Calculated properties

Task: estimate the r2SCAN meta-GGA result for Cr₄GeSe₈ (F4̄3m).
Answer: lattice constant a 10.49 Å

Task: estimate the r2SCAN meta-GGA result for Sc3Pd2Al3Ga (P-6) (remark: doubtful).
Answer: lattice constant a 6.734 Å

Q: What does r2SCAN meta-GGA give for GeCu₂O₄ (C2/c)?
A: The lattice constant a is 7.879 Å, the unit-cell edge length b is 7.879 Å and the cell length c is 6.276 Å.

Q: What does r2SCAN meta-GGA give for a substitutional antimony impurity at the germanium site in Sr₃Ga₂GeSi (C2) (substitution level 1/5)?
A: The lattice constant a is 6.386 Å, the unit-cell edge length b is 19.02 Å, the cell length c is 4.201 Å, the ⟨dNN⟩ (dopant site, 2-fold coordination) is 2.727 Å and the per-atom volume change ΔV/V0 is 0.962 %.

Task: estimate the DFT (PBEsol) result for a substitutional selenium impurity at the sulfur site in Np₄SO₃ (Pm3̄m) (substitution level 1/4).
Answer: lattice constant a 4.989 Å, ⟨dNN⟩ (dopant site, 6-fold coordination) 2.552 Å and per-atom volume change ΔV/V0 1.710 %

Q: What does r2SCAN meta-GGA give for a substitutional silver impurity at the iridium site in SrIr₂Ge₂ (I4/mmm) (substitution level 1/10)?
A: The lattice constant a is 4.210 Å, the cell length c is 10.85 Å, the ⟨dNN⟩ (dopant site, 4-fold coordination) is 2.565 Å and the per-atom volume change ΔV/V0 is 1.004 %.

Task: estimate the r2SCAN meta-GGA result for Zr6VSb2 (P31m).
Answer: lattice constant a 7.764 Å and cell length c 3.768 Å

Q: What does r2SCAN+D3(BJ) give for P substituting for Se (site 3 of 4) in Hf3TiSe8 (P-3m1) (1 in 24)?
A: The lattice constant a is 3.709 Å, the cell length c is 24.25 Å, the ⟨dNN⟩ (dopant site, 3-fold coordination) is 2.437 Å and the per-atom volume change ΔV/V0 is -1.397 %.

Task: estimate the r2SCAN+D3(BJ) result for a substitutional antimony impurity at the tellurium site (site 2 of 3) in Hf₂NbS₃Te₃ (P3m1) (substitution level 1/12).
Answer: lattice constant a 3.664 Å, cell length c 19.24 Å, ⟨dNN⟩ (dopant site, 3-fold coordination) 2.889 Å and per-atom volume change ΔV/V0 -0.808 %

Q: What does r2SCAN meta-GGA give for a substitutional gold impurity at the silver site (site 5 of 5) in Co₄Ag₅Cu₃ (P3m1) (dopant: Au, 20%)?
A: The lattice constant a is 2.708 Å, the cell length c is 26.38 Å, the ⟨dNN⟩ (dopant site, 12-fold coordination) is 2.871 Å and the per-atom volume change ΔV/V0 is 0.620 %.

Task: estimate the r2SCAN meta-GGA result for Ba₂PtCuSb₂ (P6̄m2).
Answer: lattice constant a 4.566 Å and cell length c 9.854 Å

Q: What does r2SCAN meta-GGA give for a substitutional zirconium impurity at the barium site in SrSi2-type BaSi₂ (substitution level 1/8)?
A: The lattice constant a is 6.648 Å, the ⟨dNN⟩ (dopant site, 8-fold coordination) is 3.114 Å and the per-atom volume change ΔV/V0 is -3.922 %.